Calculated properties

| Compound | Symmetry | Case | Method | Remark | Binding energy (positive for attraction) [eV] |
|---|---|---|---|---|---|
| Cu (copper) | Fm3̄m, cubic | Ni_Cu-O_i pair, 108-site supercell, pair separation 4.03 Å, 1 common host neighbor, O coordinated by 6 Cu | RPBE on rescaled r2SCAN geometries | not checked against measurements | -0.008 |